* Lu3O4Br (P4/mmm): DFT (PBEsol) (remark: doubtful) hole mass (harmonic mean over directions) 1.203 m_e
* Ga₂SiTe (I4̄2d, #122): GLLB-SC hole mass (harmonic mean over directions) 0.178 m_e
* BaO₃Sn₂ (C2/c, #15): DFT (PBEsol) hole mass (harmonic mean over directions) 0.728 m_e, shear modulus (Hill average) 18.22 GPa, Young's modulus (Hill average) 47.98 GPa, Poisson's ratio (Hill average) 0.317, longitudinal speed of sound in a polycrystal 3.431 km/s
* CdPb₄S₅ (I4, #79): DFT (PBEsol) hole mass (harmonic mean over directions) 0.319 m_e, shear modulus (Hill average) 26.77 GPa, Young's modulus (Hill average) 69.44 GPa, elastic constant C11 118.8 GPa, elastic constant C12 43.50 GPa
* BaMgS₂ (Cmcm, #63): GLLB-SC hole mass (harmonic mean over directions) 0.835 m_e
* LiRuSbTi (F4̄3m, #216): DFT (r2SCAN) hole mass (harmonic mean over directions) 0.786 m_e
* sodium hexafluorotantalate (NaTaF₆) (P4₂/mcm, #132): DFT (r2SCAN) hole mass (harmonic mean over directions) 4.545 m_e
* CdPb₂SSe₂ (Imm2, #44): DFT (PBEsol) (remark: doubtful: the gap is so narrow that the bands may be inverted) hole mass (harmonic mean over directions) 0.238 m_e